crystal; system; functional; remark; Hill bulk modulus [GPa]; Hill shear modulus [GPa]
monoclinic (P21/c) Hf0.5Zr0.5O2 with Gd on 12.5% of the cation sites and Ta on 12.5% of the cation sites; stress-free, one quasi-random Hf12Zr12Gd4Ta4O64 cell; r2SCAN+rVV10; not checked against measurements; 157; 92
tetragonal polymorph of ZrO2 (P42/nmc) with 3.12% of its cation sites taken by Zn and 3.12% by W; stress-free, one quasi-random Zr30ZnWO64 cell; r2SCAN+rVV10; not checked against measurements; 178; 64